DFT results

RaRb2O2 (P-3m1)
functional: DFT-HSE06
calculated bandgap energy: 2.40 eV

Ni4Sb3Te3 (Pm)
functional: DFT-r2SCAN
atomic volume: 21.7 A^3/atom

LaPtGe (I41md), (101) surface
functional: r2SCAN+rVV10
surface formation energy: 1.45 J m-2

Sn2Ir2La (P4/nmm)
functional: DFT-PBE
E_form: -0.58 eV atom⁻¹